Calculated properties

(111) cleavage through a layer of substitutional Ag on Cu sites in Cu [Fm-3m, no. 225] (Γ_Ag = 2.01 nm⁻² (1 per 9 primitive 2D cells), cell charge q = 0, cleaved between atomic planes spaced by 2.06 Å) was studied in PBEsol on rescaled r2SCAN geometries (remark: not checked against measurements), where its Griffith work of fracture after relaxation (both fracture surfaces together) equals 3.12 J/m².